| compound | space group | system | functional | remark | static k value | experiment |
|---|---|---|---|---|---|---|
| rhombohedral F$_{6}$KTa | R-3 | - | DFT-PBEsol | - | 3.7 | - |
| wolframite-type MgO$_{4}$W | - | biaxially strained by +1.6% in the (001) plane | DFT-r2SCAN | - | 13.5 | unstrained MgO4W (P2/c): static permittivity 18 (298 K, eps22 component, 5-500 kHz) |
| tetragonal Na$_{2}$O$_{4}$RbSb | I-42m | biaxially strained by +3% in the (001) plane | DFT-PBEsol | - | 7.4 | - |
| trigonal CdLiNaO$_{2}$ | P3m1 | biaxially strained by +3% in the (11-20) plane | r2SCAN+D4 | - | 10.4 | - |
| tetragonal AlHO$_{3}$Sr$_{2}$ | I4mm | under 12 GPa | DFT-r2SCAN | - | 9.6 | - |
| triclinic Ag$_{2}$Br$_{2}$HgI$_{2}$ | P1 | biaxially strained by +0.75% in the (010) plane | DFT-PBEsol | doubtful | 9.1 | - |
| Mg3V2O8 | Cmce | +0.5% biaxial strain in the (001) plane | DFT-r2SCAN | - | 9.1 | unstrained Mg3V2O8 (orthorhombic, Cmce): static permittivity 9.1 (ceramic, microwave frequency, sintered at 1050 C) |
| LiIrSe2 | #164 | - | DFT-PBEsol | doubtful | 20.0 | - |
| rhombohedral GaInO$_{4}$Zn | R3m | -4.5% uniaxial deformation along [11-20] | DFT-PBEsol | doubtful | 11.5 | - |
| monoclinic Ba$_{2}$CCl$_{2}$N$_{2}$ | C2/m | - | DFT-PBEsol | - | 7.9 | - |
| Be2CdHgTe4 | I-4 | - | DFT-PBEsol | doubtful | 12.9 | - |
| trigonal F$_{6}$SnSr | P312 | - | DFT-PBEsol | - | 5.9 | - |
| monoclinic Ba$_{2}$BrCIN$_{2}$ | Cm | under 3 GPa | DFT-PBEsol | - | 8.2 | - |
| orthorhombic I$_{4}$LiNa$_{2}$Tl | Cmmm | - | DFT-r2SCAN | - | 13.8 | - |
| triclinic K$_{2}$Se$_{3}$Sn | P-1 | biaxially strained by -1.5% in the (001) plane, cell otherwise fixed | DFT-r2SCAN | - | 7.7 | - |
| tetragonal GaInS$_{4}$Zn | I-4 | - | r2SCAN+D4 | - | 9.0 | - |